compound & case & method & Y-I distance (center to ligand) [Å] & Y-O distance [Å] & I-Y-I angle [degrees] & I-Y-O angle [degrees] \\
\hline
gaseous YI2(OH) & name: hydroxodiiodoyttrium & ωB97X-D3(BJ) & 2.790 & 1.977 & 123 & 118 \\